Calculated properties

α-manganese monotelluride in P6₃/mmc, #194 | a calculation of effective masses (r²SCAN on HSE06's structure, without spin-orbit coupling) | effective hole mass mh* along the direction of smallest mass: 0.23 m_0 | maximum eigenvalue of the hole effective-mass tensor: 0.71 m_0 | hole density-of-states effective mass: 0.71 m_0 | separation ΔE between the top valence band and the next lower band at the hole band edge: 0.00 eV | smallest energy separation to the next band among states near the valence band maximum: 0.00 eV; vs expt.: hole mass = 0.35 m_e (hexagonal, single crystal, 2.5e+17 carriers per cm³, 100 K, p-type, from thermopower and resistivity)
rock salt strontium monoxide in Fm3̄m, #225 | a calculation of effective masses (r²SCAN on HSE06's structure, without spin-orbit coupling) | effective hole mass mh* along the direction of smallest mass: 1.40 m_0 | maximum eigenvalue of the hole effective-mass tensor: 1.40 m_0 | separation ΔE between the top valence band and the next lower band at the hole band edge: 0.00 eV | smallest splitting between the lowest and next conduction bands near the conduction band minimum: 4.42 eV | smallest energy separation to the next band among states near the valence band maximum: 0.00 eV
Bi1 O6 Sb1 Sr2 in P2₁/c, #14 | a calculation of effective masses (r²SCAN on HSE06's structure, without spin-orbit coupling) | effective hole mass mh* along the direction of smallest mass: 0.78 m_0 | maximum eigenvalue of the hole effective-mass tensor: 3.53 m_0 | separation ΔE between the top valence band and the next lower band at the hole band edge: 0.00 eV | smallest splitting between the lowest and next conduction bands near the conduction band minimum: 0.08 eV | smallest energy separation to the next band among states near the valence band maximum: 0.00 eV | energy separation between the CBM and the opposite-spin conduction band edge: 0.00 eV
InGeO3 in P-31m | r²SCAN | effective hole mass mh* along the direction of smallest mass: 0.32 m_0 | maximum eigenvalue of the hole effective-mass tensor: 2.11 m_0 | hole density-of-states effective mass: 2.09 m_0 | separation ΔE between the top valence band and the next lower band at the hole band edge: 1.08 eV | smallest energy separation to the next band among states near the valence band maximum: 0.88 eV | magnitude of the exchange splitting of the valence band edge: 0.00 eV
magnesium carbodiimide in R3̄m, #166 | a calculation of effective masses (r²SCAN on HSE06's structure, without spin-orbit coupling) | effective hole mass mh* along the direction of smallest mass: 1.43 m_0 | maximum eigenvalue of the hole effective-mass tensor: 1.69 m_0 | separation ΔE between the top valence band and the next lower band at the hole band edge: 0.00 eV | minimum vertical separation between the two lowest conduction bands near the CBM (r2SCAN): 3.02 eV | smallest energy separation to the next band among states near the valence band maximum: 0.00 eV
bismuth orthoborate in R3̄c, #167 | a calculation of effective masses (r²SCAN on HSE06's structure, without spin-orbit coupling) | effective hole mass mh* along the direction of smallest mass: 0.52 m_0 | maximum eigenvalue of the hole effective-mass tensor: 1.05 m_0 | separation ΔE between the top valence band and the next lower band at the hole band edge: 2.03 eV | smallest splitting between the lowest and next conduction bands near the conduction band minimum: 0.64 eV | smallest energy separation to the next band among states near the valence band maximum: 1.93 eV
Ge2SeS in Pmc21 | a calculation of effective masses (r²SCAN on HSE06's structure, without spin-orbit coupling) | effective hole mass mh* along the direction of smallest mass: 0.84 m_0 | maximum eigenvalue of the hole effective-mass tensor: 1.25 m_0 | separation ΔE between the top valence band and the next lower band at the hole band edge: 0.66 eV | smallest splitting between the lowest and next conduction bands near the conduction band minimum: 0.10 eV | smallest energy separation to the next band among states near the valence band maximum: 0.24 eV | energy separation between the CBM and the opposite-spin conduction band edge: 0.00 eV
B3 C4 Ca1 N1 in Pmm2, #25 | a calculation of effective masses (r²SCAN on HSE06's structure, without spin-orbit coupling) | effective hole mass mh* along the direction of smallest mass: 0.25 m_0 | maximum eigenvalue of the hole effective-mass tensor: 4.35 m_0 | separation ΔE between the top valence band and the next lower band at the hole band edge: 1.05 eV | smallest splitting between the lowest and next conduction bands near the conduction band minimum: 1.16 eV | smallest energy separation to the next band among states near the valence band maximum: 0.77 eV | average effective mass of the heavier carrier (r2SCAN): 0.44 m_0
zinc-blende CuCl in F-43m | a calculation of effective masses (r²SCAN on HSE06's structure, without spin-orbit coupling) | effective hole mass mh* along the direction of smallest mass: 1.92 m_0 | maximum eigenvalue of the hole effective-mass tensor: 1.92 m_0 | separation ΔE between the top valence band and the next lower band at the hole band edge: 0.00 eV | smallest splitting between the lowest and next conduction bands near the conduction band minimum: 5.00 eV | smallest energy separation to the next band among states near the valence band maximum: 0.00 eV | average effective mass of the heavier carrier (r2SCAN): 1.92 m_0; vs expt.: hole mass = 1.8 m_e (from exciton reduced and total masses, exciton spectroscopy)
cubic barium metastannate in Pm3̄m, #221 | a calculation of effective masses (r²SCAN on HSE06's structure, without spin-orbit coupling) | effective hole mass mh* along the direction of smallest mass: 1.93 m_0 | maximum eigenvalue of the hole effective-mass tensor: 1.93 m_0 | separation ΔE between the top valence band and the next lower band at the hole band edge: 0.00 eV | smallest splitting between the lowest and next conduction bands near the conduction band minimum: 3.84 eV | smallest energy separation to the next band among states near the valence band maximum: 0.00 eV | energy separation between the CBM and the opposite-spin conduction band edge: 0.00 eV
double perovskite Ba₂YSbO₆ | a calculation of effective masses (r²SCAN on HSE06's structure, without spin-orbit coupling) | effective hole mass mh* along the direction of smallest mass: 2.18 m_0 | maximum eigenvalue of the hole effective-mass tensor: 2.18 m_0 | separation ΔE between the top valence band and the next lower band at the hole band edge: 0.00 eV | minimum vertical separation between the two lowest conduction bands near the CBM (r2SCAN): 0.38 eV | smallest energy separation to the next band among states near the valence band maximum: 0.00 eV
Hf1 O4 Sn1 in Cmmm, #65 | a calculation of effective masses (r²SCAN on HSE06's structure, without spin-orbit coupling) | effective hole mass mh* along the direction of smallest mass: 1.71 m_0 | maximum eigenvalue of the hole effective-mass tensor: 2.11 m_0 | separation ΔE between the top valence band and the next lower band at the hole band edge: 0.62 eV | smallest splitting between the lowest and next conduction bands near the conduction band minimum: 1.93 eV | smallest energy separation to the next band among states near the valence band maximum: 0.52 eV
zirconium chloride in P2/c, #13 | a calculation of effective masses (r²SCAN on HSE06+D3's structure, without spin-orbit coupling) | effective hole mass mh* along the direction of smallest mass: 1.80 m_0 | maximum eigenvalue of the hole effective-mass tensor: 37.18 m_0 | hole density-of-states effective mass: 5.73 m_0 | separation ΔE between the top valence band and the next lower band at the hole band edge: 0.04 eV | smallest energy separation to the next band among states near the valence band maximum: 0.00 eV
ordered In₂Ge₀.₅Si₀.₅S₂ in P3̄m1, #164 | a calculation of effective masses (r²SCAN on HSE06's structure, without spin-orbit coupling) | effective hole mass mh* along the direction of smallest mass: 0.36 m_0 | separation ΔE between the top valence band and the next lower band at the hole band edge: 0.00 eV | smallest splitting between the lowest and next conduction bands near the conduction band minimum: 0.11 eV | smallest energy separation to the next band among states near the valence band maximum: 0.00 eV | energy separation between the CBM and the opposite-spin conduction band edge: 0.00 eV | magnitude of the exchange splitting of the valence band edge: 0.00 eV
Ca3Mg3Ge2S8 in R3m | a calculation of effective masses (r²SCAN on HSE06's structure, without spin-orbit coupling) | effective hole mass mh* along the direction of smallest mass: 0.13 m_0 | maximum eigenvalue of the hole effective-mass tensor: 0.17 m_0 | separation ΔE between the top valence band and the next lower band at the hole band edge: 2.15 eV | smallest splitting between the lowest and next conduction bands near the conduction band minimum: 0.11 eV | smallest energy separation to the next band among states near the valence band maximum: 2.04 eV | largest r²SCAN effective mass of either carrier type along any direction: 0.46 m_0
plumbous oxide in P4/nmm, #129 | a calculation of effective masses (r²SCAN on HSE06's structure, without spin-orbit coupling) | effective hole mass mh* along the direction of smallest mass: 0.65 m_0 | maximum eigenvalue of the hole effective-mass tensor: 3.60 m_0 | separation ΔE between the top valence band and the next lower band at the hole band edge: 1.76 eV | smallest splitting between the lowest and next conduction bands near the conduction band minimum: 0.00 eV | smallest energy separation to the next band among states near the valence band maximum: 1.42 eV